With r2SCAN, we obtain for AlMo2Sc in F-43m a −Re(ε)/Im(ε) at a wavelength of 633 nm of 0.01, a solar absorptance at zero transmittance of 41 %, a visible light transmittance of a 10 nm film of 26 % and an average imaginary part of the interband relative permittivity (800–2500 nm) of 61.
Calculations on SnAu2La2Ge in P3m1 with r2SCAN yield a −Re(ε)/Im(ε) at a wavelength of 633 nm of 0.09, a solar absorptance at zero transmittance of 45 %, a visible light transmittance of a 10 nm film of 29 %, a width of the hyperbolic frequency range of 0.00 eV and an average imaginary part of the interband relative permittivity (800–2500 nm) of 25.